Crystal, Space group, Case, Functional, Remark, Result
"Al-for-Co substitution at the coincidence-site-lattice interface of CoSi2(111) and 3C-SiC(111), both Si-terminated", -, "solute at the most compressed of the Co sites, 1.10 nm² of interface per solute, matching 9:13 surface unit cells, rotated 13.9°, SiC at 1.5% and 1.5% strain", r2SCAN, "not checked against measurements; an idealized interface, with no sites tried inside the SiC", segregation energy from a substitutional site in bulk CoSi2 (negative if bound) -0.03 eV
gas-phase dissociative electron attachment e⁻ + Fe(acac)3 → Fe(acac)2 + acac⁻, -, acac: acetylacetonato, B2GP-PLYP-D3(BJ)//ωB97X-D3(BJ), not checked against measurements, thermochemical threshold energy at 0 K -0.58 eV
gaseous BBr3(NHMe2), -, name: tribromo(dimethylamine)boron, binary-encounter-Bethe (BEB) theory on Hartree-Fock orbitals with an ωB97M-V threshold, not checked against measurements, total electron-impact ionization cross section at 70 eV 21.3 Å²; total electron-impact ionization cross section at 100 eV 20.2 Å²; total electron-impact ionization cross section at 200 eV 15.5 Å²; total electron-impact ionization cross section at 500 eV 8.85 Å²; total electron-impact ionization cross section at 1000 eV 5.30 Å²
pristine (100) face of ZrN, -, "ordered monolayer of the amine C4H11N (R-NH2 → RNH2*, R = butyl)", optB88-vdW on rev-vdW-DF2 geometries, this kind of calculation missed its lab check, "packing density with the lowest energy per molecule (out of 3.18, 3.82 and 4.77) 3.18 molecules/nm²"
amorphous Ga-Zn oxide (Ga:Zn = 1:5), -, "O atom (bonded to 5 Zn; 3.83 Å from the defect) at an O vacancy holding one H (charge -1; as H on metal; the missing O was bonded to 4 Zn; nearest metals Zn at 1.6 Å, Zn at 1.8 Å, Zn at 1.8 Å, Zn at 2.5 Å and Zn at 3.4 Å)", LAK on r2SCAN geometries, "such values missed their lab check; a learned potential made the glass; metals trap two of the electrons, and in HSE06 such forms are almost never as stable as charge +1", quadrupole coupling C_Q of ¹⁷O -1.82 MHz
rhombohedral dibismuth tritelluride, "R-3m, #166", interstitial Zn, r2SCAN+rVV10, -, Bader charge of the Zn atom (defect charge +2) 0.56 e
α-cristobalite SiO2(101) with a single-silanol density of 4.9 nm⁻², -, "band of the skeletal bend at C bonded to three C and Ru (mixed with the symmetric Ru-C stretch of C bonded to three C and Ru; C-C stretch of CH3 bonded to C; the 2nd highest in wavenumber of 4 such; one mode per cell) at the reacting site after the step O-H* + Ru(EtCp)(dmpd) → O-Ru(dmpd)* + EtCpH (dmpd = 2,4-dimethylpentadienyl), 1.6 nm² surface cell", rev-vdW-DF2, not checked against measurements; the product may have lower forms, "infrared intensity (per cell, field normal to the surface) 0.1 km/mol"
the reaction MoH2Cp2* → MoH2(cyclo[CCHCHCHCH])(Cp)* + H* on Mo(321) precovered with 10.8 NH per nm², -, 1.67 nm² cell, r2SCAN+rVV10//rev-vdW-DF2, the same calculation in rev-vdW-DF2 missed its lab check on clean surfaces' barriers; a pose with a barely broken bond is lower; an adsorbed state may be short-lived, activation barrier from the adsorbed reactant 0.67 eV